Computed values

Crystal  Symmetry  Method  Result
OsCs₂O₄F₂  Imm2, orthorhombic  r2SCAN+rVV10  magnetic moment per atom 0.00 μB per atom
MgLi₂S₂  Pmn2₁, orthorhombic  r2SCAN meta-GGA  density 1.84 g/cc; atomisation energy per atom 3.71 eV/atom
NiLa₃  Pnma, orthorhombic  r2SCAN meta-GGA  density 6.47 g/cc; ΔE vs. competing phases 0 meV/atom; atomisation energy per atom 4.28 eV/atom; DOS at the Fermi level 1.09 per eV per atom
GaWCo₂  Fm3̄m, cubic  r2SCAN meta-GGA  largest local moment 1.36 μB; net magnetization 0.69 T; abs((N_↑ − N_↓)/(N_↑ + N_↓)) at EF 91 %; energetic preference for ferromagnetism over the lowest-lying alternative ordering 75 meV per magnetic atom